Simulation summary

* InGaZnO₄ (amorphous, quench rate = 270 K/ps), O atom (neighbours Zn at 1.98 Å (which has 4 O), In at 2.04 Å (5 O), Zn at 2.10 Å (4 O), Zn at 2.11 Å (4 O); 2.33 Å from the defect) at interstitial H (charge 0; as H on metal; nearest metals Zn at 1.7 Å, Ga at 2.4 Å, Zn at 2.5 Å, Ga at 2.8 Å and In at 3.0 Å): LAK on r²SCAN geometries (remark: a learned potential made the glass; the structure isn't a minimum in HSE06; this form is never the stable one in HSE06) net s spin on the atom (in its PAW sphere) 0.006 electrons, net p spin on the atom (in its PAW sphere) 0.127 electrons